Simulation summary

Co2Pt3 (I4/mmm), Mn substituting for Co, 1 in 10 by PBEsol => unit-cell edge length a 2.690 Å, c-axis lattice parameter 18.63 Å, average bond length at the dopant site (12 nearest neighbors) 2.662 Å, ΔV_atom/V_atom 0.631 %
boron antimonide (#136) by r2SCAN => calculated VBM–CBM gap 0.79 eV
GaNbO4 (P2/c) by HSE06 => calculated VBM–CBM gap 4.75 eV
Pd2Bi (#189), Ni_{Pd} defect (13-fold site), on 1 of 18 sublattice sites by HSE06 => substitution energy 1.20 eV
Zn7S6Se (Cm), neutral Zn vacancy (site 3 of 7), 28-atom cell, from the pure elements by r²SCAN+SOC (remark: doubtful: it includes the strain energy of another functional's geometry) => energy of formation 4.47 eV
ordered Sn0.125Ge0.25Si0.625 (#6), Ga_{Ge} defect (next to 3 Si and 1 Sn), on 1 of 8 sublattice sites by optB86b-vdW (remark: doubtful: it includes the strain energy of another functional's geometry) => substitution energy 0.32 eV
Rh4CuAl5 (#123) by SevenNet-0 (machine-learned potential) (remark: without LO-TO splitting) => highest optical phonon frequency at Γ 361 cm-1
Sr2RuH6 (#225) by HSE06 => formation enthalpy -0.71 eV per atom
Co5Cu2 (R-3m), (11-20) surface, 3.7 Å film by PBEsol => DOS near E_F (about ±0.2 eV) 1.091 states/eV per atom, spin polarization near the Fermi level -67.39 %, largest on-site spin moment 1.891 μ_B
ordered GaP0.2Sb0.8(100) surface (#44), slab thickness = 8.5 Å by HSE06 => average nearest-neighbor distance 2.527 Å, height difference between the highest and lowest nuclei in the film 7.110 Å, smallest interatomic separation 2.330 Å
Ti4P3 (I-43d), Se substituting for P, 1 in 12 by r²SCAN+SOC => DOS near E_F (about ±0.4 eV) 0.691 states/eV per atom
TiTaMoRh(110) surface (#216), slab thickness = 11.1 Å by optB86b-vdW => work function Φ 4.72 eV
Cd3HgZn3S7 (#160), neutral Cd_{Zn} defect (site 3 of 3), 42-site supercell by HSE06 => calculated largest eigenvalue gap in the neighborhood of the Fermi level 1.677 eV, calculated HOMO-LUMO energy gap ΔE_HL 1.677 eV
marcasite-type NiSe2 (Pnnm), (100) surface, 4.8 Å film by LDA (remark: doubtful: it includes the strain energy of another functional's geometry) => E_surf 1.05 J/m²
LaY4Al2(10-11) surface (#166), slab thickness = 13.5 Å by HISS (remark: doubtful: it includes the strain energy of another functional's geometry) => E_surf 1.03 J/m²
Ag4Cu (#129) by HSE12 => calculated VBM–CBM gap 0.00 eV
PoSbBr (#156) by TPSS (remark: doubtful: the gap is so narrow that the bands may be inverted) => harmonic average of the effective mass of holes over crystal directions 0.205 m0
BaGaAlSeS3 (#39) by r2SCAN => polycrystalline transverse sound velocity 2.291 km/s, Debye temperature derived from elastic moduli 253.4 K
In4NAs3 (#38) by r²SCAN+rVV10 => DOS near E_F (about ±0.4 eV) 0.153 states/eV per atom
MgSiO3 post-perovskite (Cmcm), Pt substituting for Si, 1 in 6 by vdW-DF-cx (remark: doubtful: it includes the strain energy of another functional's geometry) => substitution energy 6.81 eV
NaAgO (#67), neutral Ag_{i} defect, 24-site supercell, all Δμ = 0 relative to the elemental phases by HSE06 (remark: doubtful: it includes the strain energy of another functional's geometry) => energy of formation 3.72 eV
HfTe3 (P21/m), Ta substituting for Hf, 1 in 8 by vdW-DF3-opt1 => DOS near E_F (about ±0.4 eV) 0.295 states/eV per atom
Pd6Sb2P(10-10) surface (#189), slab thickness = 18.0 Å by SCAN+rVV10 => DOS near E_F (about ±0.2 eV) 0.443 states/eV per atom
SiSbSe3 (R-3), sheet, 1 layer by r²SCAN+D3(BJ) => harmonic average of the effective mass of holes over crystal directions 0.661 m0